Calculated properties

Q: What does DFT (PBE) give for Pb2SnS2Se (Cm)?
A: The frequency of the lowest Γ-point optical mode (negative values denote imaginary frequencies) is 41.47 cm⁻¹.

Task: estimate the DFT (PBEsol) result for As<sub>2</sub>FeRbZr (I-4m2).
Answer: frequency of the lowest Γ-point optical mode (negative values denote imaginary frequencies) 64.49 cm⁻¹

Q: What does MEAM (force field) give for CoFe<sub>3</sub>Ni<sub>2</sub> (C2/m) (remark: doubtful: it relaxed to a cell whose proportions differ from the given one's by over 8%)?
A: The frequency of the lowest Γ-point optical mode (negative values denote imaginary frequencies) is 139.3 cm⁻¹.

Task: estimate the PET-OMat-S (machine-learned potential) result for Co<sub>4</sub>HfSi<sub>4</sub>Zr (C2/m).
Answer: frequency of the lowest Γ-point optical mode (negative values denote imaginary frequencies) 97.35 cm⁻¹